First-principles data

* Na5IrO6 (C2/m): r2SCAN states at the Fermi level per eV per atom of its element (Ir 5d) 1.67, states at the Fermi level per eV per atom of its element (O 2p) 0.51